Crystal	Symmetry	System	Method	Remark	Result
rhombohedral NaSn2As2	R-3m, no. 166	uniaxial strain ε = -0.75% along [1-100]	r2SCAN	-	DOS within ~0.2 eV of EF 0.280 states/eV per atom; energy difference ΔE with respect to the unstrained lattice 0.211 meV/atom; uniaxial normal stress (compression negative) -0.420 GPa
cubic TiCo5	F-43m, no. 216	-	LAK	doubtful	DOS within ~0.2 eV of EF 0.952 states/eV per atom; DOS spin polarization near EF -43.23 %; maximum atom-resolved spin moment 2.004 μ_B
monoclinic Pd5Ag	C2/m, no. 12	-	optB88-vdW	-	DOS within ~0.2 eV of EF 1.757 states/eV per atom
tetragonal Ag2NiAu	P4/mmm, no. 123	P = 4.5 GPa	LDA	doubtful: the average over energy may be far from the value at the Fermi level itself, and can even change the other way	DOS within ~0.2 eV of EF 0.559 states/eV per atom
rhombohedral ordered Ba0.5Sr0.5Ni3	R-3m, no. 166	P = 6 GPa	PBEsol	-	DOS within ~0.2 eV of EF 0.855 states/eV per atom
orthorhombic Ru3CuAl4	Cmmm, no. 65	-	HSE06	-	DOS within ~0.2 eV of EF 0.176 states/eV per atom
tetragonal CrFe2Ru	I-4m2, no. 119	-	PBEsol	doubtful	DOS within ~0.2 eV of EF 1.013 states/eV per atom; Fermi velocity averaged over the Fermi surface 3.445 10⁵ m/s; DOS spin polarization near EF 13.69 %; maximum atom-resolved spin moment 1.624 μ_B; structural energy difference relative to the I4/mmm form 4.31 meV/atom
tetragonal BaVMnP2	I-4m2, no. 119	-0.75% isotropic strain within the (001) plane	r2SCAN	doubtful	DOS within ~0.2 eV of EF 0.383 states/eV per atom; DOS spin polarization near EF -39.45 %; maximum atom-resolved spin moment 3.046 μ_B
CoNi4	R-3m	+2.4% uniaxial strain along [0001], other dimensions held	r²SCAN-L	-	DOS within ~0.2 eV of EF 1.226 states/eV per atom; DOS spin polarization near EF -74.64 %; maximum atom-resolved spin moment 1.759 μ_B
orthorhombic HfZr2PtAu2Al3	Amm2, no. 38	(001) plane strained biaxially by -4.5%, remaining dimensions unchanged	r2SCAN	-	DOS within ~0.2 eV of EF 0.316 states/eV per atom; energy difference ΔE with respect to the unstrained lattice 94.46 meV/atom; mean biaxial stress (tension positive) -20.62 GPa
orthorhombic Zr2NbRh2	Immm, no. 71	-	HSE06	-	DOS within ~0.2 eV of EF 0.643 states/eV per atom; isotropic shear modulus μ (Hill approximation) 41.95 GPa; aggregate Young's modulus Y (VRH) 116.4 GPa; Poisson's ratio (Hill) 0.388; speed of sound (longitudinal, polycrystalline) 5.168 km s⁻¹; polycrystalline transverse sound velocity 2.214 km s⁻¹
monoclinic Pt7In3	C2/m, no. 12	uniaxial strain ε = +1.6% along [010]	r2SCAN	-	DOS within ~0.2 eV of EF 0.522 states/eV per atom; energy difference ΔE with respect to the unstrained lattice 1.577 meV/atom; uniaxial normal stress (compression negative) 1.948 GPa
NbIrGa5	P4/mmm	on the lattice of ZrIrGa5	PBEsol	-	DOS within ~0.2 eV of EF 0.491 states/eV per atom
TiWAlC	P-6m2	-1% uniaxial strain along [1-100]	PBEsol	-	DOS within ~0.2 eV of EF 0.543 states/eV per atom; energy difference ΔE with respect to the unstrained lattice 1.256 meV/atom; uniaxial normal stress (compression negative) -2.988 GPa
tetragonal Sr5Ag	P4/mmm, no. 123	-1% isotropic strain within the (100) plane	HSE06	-	DOS within ~0.2 eV of EF 0.883 states/eV per atom; energy difference ΔE with respect to the unstrained lattice 0.935 meV/atom; mean biaxial stress (tension positive) -0.354 GPa
tetragonal Co3Al4	I4/mmm, no. 139	+1.5% isotropic strain within the (001) plane	PBEsol+SOC	-	DOS within ~0.2 eV of EF 0.685 states/eV per atom; maximum atom-resolved spin moment 0.972 μ_B; maximum on-site orbital magnetic moment (absolute value) 0.047 μ_B